## ZrTiCo6Al4 [I4/mmm]
PET-OMat-S (machine-learned potential) results
transverse acoustic velocity vT in polycrystalline form: 2.469 km s⁻¹
Debye temperature from elastic wave velocities: 355.0 K

## Y2ZrAl6 [P6/mmm]
LDA results
remark: doubtful: it includes the strain energy of another functional's geometry
formation energy: -0.51 eV atom⁻¹